r2SCAN run on Ti on Zn's site with added H near the interface of amorphous Al2O3 on amorphous InGaZn4O7, 2.3 Å into the amorphous InGaZn4O7 from interface 1 (remark: one site in one model; includes a wider rearrangement of the stack; not checked against measurements) finished: binding energy versus interstitial H 6.9 Å into amorphous InGaZn₄O₇, positive if bound, p-type limit with EF at the a-InGaZn₄O₇ VBM = -0.61 eV, H binding energy relative to interstitial H 6.9 Å into a-InGaZn₄O₇, positive if bound, EF at midgap of a-InGaZn₄O₇ = -0.61 eV, binding energy (positive if bound) relative to interstitial H 6.9 Å into the amorphous InGaZn₄O₇, Fermi level at the CBM of amorphous InGaZn₄O₇ = -0.61 eV